| Compound | Space group | Functional | Volume [Å³ per atom] |
|---|---|---|---|
| Co12P7 | P-6 | DFT-r2SCAN | 10.6 |